orthorhombic Ba4 Ga1 Zn3 [Pmm2, #25]
functional: Meep, on r2SCAN
wire grid polarizer contrast ratio at 193 nm: 0.4 dB
WGP transmittance at 193 nm: 14 %